Crystal  Symmetry  Case  Theory  Remark  Result
Ta-Ru-Ni-Sn compound Ta2RuNiSn2  I-42d  -  PBEsol  -  formation energy -0.25 eV/atom
Ti4AuC2Sb  P-6m2  -  HSE06  -  computed band gap 0.00 eV
lanthanum rhodium silicide LaRhSi2  P21/m  neutral silicon monovacancy (V_Si) (6-fold site), supercell size: 32 atoms  PBEsol  -  D(E) averaged from about 0.4 eV below to about 0.4 eV above EF 0.481 states/eV per atom
ordered SnS1.2Se0.8  P3m1  neutral tin monovacancy (V_Sn) (site 2 of 5), 45-atom supercell, referenced to the pure elements  LDA  doubtful: it includes the strain energy of another functional's geometry  energy of formation 3.21 eV